{"formula": "tetragonal ordered Cd₀.₈Zn₀.₂Te", "sg": "I-4", "xc": "r2SCAN+rVV10, for its lowest face", "surface formation energy per unit area [J/m^2]": 0.38, "ionisation potential (IP) of the facet [eV]": 5.49}
{"formula": "Zr3Ni3Sb4", "sg": "I-43d", "case": "(110) surface", "xc": "RPBE", "remark": "relaxed again to a volume 11% larger than its try's", "RPBE adsorption energy of C [eV]": 2.18}
{"formula": "monoclinic HfN₆Zr₅", "sg": "C2/m", "xc": "r²SCAN", "E_form [eV atom⁻¹]": -1.9}
{"formula": "orthorhombic Co₃Pt₅", "sg": "Cmmm", "case": "Cu interstitial", "xc": "r²SCAN", "remark": "with one Co atom pushed out of its site, with the framework broken", "single-atom copper binding energy in the host [eV]": -2.34}
{"formula": "Ti3SnO8", "sg": "P2", "case": "(11-1) surface", "xc": "r²SCAN", "surface formation energy [J/m^2]": 1.2}
{"formula": "rhombohedral MnO₃Zn", "sg": "R3c", "case": "(01-15) face", "xc": "r²SCAN", "surface formation energy [J/m^2]": 1.4}
{"formula": "monoclinic FeNb₂Se₁₀Ta", "sg": "Pm", "xc": "r2SCAN+rVV10", "cell volume per atom [Å^3/atom]": 22}
{"formula": "orthorhombic InLaO₄Sr", "sg": "Pnma", "xc": "r²SCAN", "modulus of elasticity in shear [GPa]": 51, "elastic modulus (E) [GPa]": 134}
{"formula": "trigonal BiIn₃₂O₇₂Sc₁₅", "sg": "P3", "xc": "r²SCAN", "cell volume per atom [Å^3/atom]": 12}
{"formula": "rhombohedral Cd₂P₂Se₆", "sg": "R-3", "case": "(0001) face", "xc": "r2SCAN+rVV10", "semilocal EA [eV]": 4.29, "depth of the valence band maximum below the vacuum level in semilocal DFT [eV]": 6.00}
{"formula": "cubic LiPt₃", "sg": "Pm-3m", "case": "(221) face", "xc": "r²SCAN", "surface formation energy [J/m^2]": 1.8}
{"formula": "MgZnSn", "sg": "P63mc", "case": "(10-10) surface", "xc": "r²SCAN", "surface formation energy [J/m^2]": 0.7}
{"formula": "CoAl15Ge16O48", "sg": "P312", "xc": "r²SCAN", "cell volume per atom [Å^3/atom]": 12}
{"formula": "CuCd2GaTe4", "sg": "I-42m", "xc": "an optimally tuned hybrid with spin-orbit coupling", "theoretical band gap [eV]": 1.5}
{"formula": "orthorhombic O₂Te", "sg": "P2₁2₁2₁", "xc": "derived from HSE06, and from the study of self-trapping (r2SCAN+rVV10, with the carrier's self-interaction removed), with any spin-orbit correction", "theoretical conduction band minimum relative to the small hole polaron level, with any spin-orbit correction to Eg [eV]": 3.07}
{"formula": "Zr3Si", "sg": "P42/n", "case": "(110) surface", "xc": "r²SCAN", "surface formation energy [J/m^2]": 1.8}